Calculated properties

r²SCAN run on monoclinic K5 O6 Re1 (space group C2/m) (remark: without LO-TO splitting) finished: highest phonon wavenumber at q = 0 (without LO–TO splitting) = 757 cm^-1
a learned potential, at 300 K with vibrations, on a structure that the potential relaxed and DFT didn't run on orthorhombic Ge4 Ir3 La2 (space group Cmcm) finished: V(300 K) from an ML potential including phonons = 19.42 A^3/atom
HSE06 run on NaBaRhH6 (space group F-43m) finished: theoretical E_g^dir = 4.37 eV
r²SCAN with spin-orbit coupling run on cubic K6 Pt1 Te2 (space group Fm-3m) finished: VB-edge spin splitting Δ_v from r2SCAN = 0.000 meV, r2SCAN-calculated Rashba SOC parameter α of the VB edge = 0.00 eV Å, r2SCAN spin splitting at the conduction band minimum = 0.000 meV, r2SCAN Rashba coefficient α_R at the CBM = 0.00 eV Å, valley splitting Δ_v of the valence band edge at the r²SCAN level = 0.000 meV